La13Zn2 (P-1), Ga_{Zn} center, 1 in every 4 substituted
functional: DFT-HSE06
density of states N(E) averaged over approximately EF ± 0.4 eV: 1.097 states/eV per atom

Rb5CuSb2 (R-3m)
functional: DFT-PBEsol
volume per atom: 38.8 Å³ per atom

Rh2PdSn (I4/mmm), V_{Rh}^0 center, vs. pure elements, 32 atoms/cell
functional: DFT-PBEsol
defect formation energy: 0.64 eV

β-As2Te3 (R-3m), Cr_{Te} center (3-fold site), 1 in every 21 substituted
functional: DFT-HSE06
remark: doubtful: the moment doesn't fit the electron count, so bands are partly filled on this k-mesh
calculated largest Eg near the Fermi energy: 0.339 eV
calculated energy gap between occupied and unoccupied states: 0.000 eV
cell spin magnetic moment: 3.75 μB
largest on-site spin moment: 3.583 μB
experiment: undoped As2Te3 (monoclinic, C2/m): band gap = 1.0 eV (0 K)

Ca2Al3GaB4O14 (R3)
functional: WC
remark: doubtful: it includes the strain energy of another functional's geometry
ΔH_mix relative to CaAl2B2O7 (R-3c) and CaGa2B2O7 (R-3c): -0.289 meV/atom

As5Te7I (P1), I_{Te}^0 center (site 3 of 7), vs. pure elements, 26 atoms/cell
functional: DFT (LDA)
remark: doubtful: it includes the strain energy of another functional's geometry
defect formation energy: -0.44 eV

Ta3Nb9Cr4 (Pm-3m)
functional: DFT-r2SCAN
density of states N(E) averaged over approximately EF ± 0.4 eV: 1.177 states/eV per atom
ΔH_mix relative to Nb3Cr (Fm-3m) and Ta3Cr (Fm-3m): 16.23 meV/atom

TiNi4Cu3 (I4/mmm), (100) surface plane, thickness t = 5.5 Å
functional: DFT-r2SCAN
surface energy: 2.21 J/m²

WV2O5N (Cmm2), closely spaced dopants
functional: DFT-r2SCAN
density of states N(E) averaged over approximately EF ± 0.4 eV: 0.363 states/eV per atom
spin polarisation of the electronic states near the Fermi level: 99.26 %
cell spin magnetic moment: 6 μB
largest on-site spin moment: 1.375 μB
pair binding energy (negative = bound): 0.157 eV

Ba2ZnNAs (P21/m)
functional: DFT-HSE06
calculated energy band gap: 1.34 eV

CsVN2 (Fd-3m), neutral Cs interstitial, 32-atom cell, from the pure elements
functional: DFT-r2SCAN
remark: doubtful
defect formation energy: 5.90 eV

La2Rh3PdSn2 (P3m1), Al_{Sn} center (next to 3 Pd and 3 Rh), 1 in every 8 substituted
functional: DFT-PBEsol
substitution energy E_sub: -0.03 eV